Simulation summary

According to PET-OMAD-S+D3(BJ) (machine-learned potential), ordered AgI₂Br₀.₅Cl₀.₅ [Pm] (remark: without LO-TO splitting) has a highest optical phonon frequency at Γ of 208 1/cm.